Compound	Space group	Case	Theory	Remark	Result
Be12 Ta1	I4/mmm	(100) in-plane biaxial strain of +4.5%, no out-of-plane cell relaxation	DFT (PBEsol)	doubtful	total energy per atom referenced to zero strain 36.52 meV atom⁻¹
Mo2 S1 Se2 Te1	P3m1	(0001) biaxial strain, ε = +1%	GW (G₀W₀@PBE)	doubtful	calculated bandgap energy 0.5 eV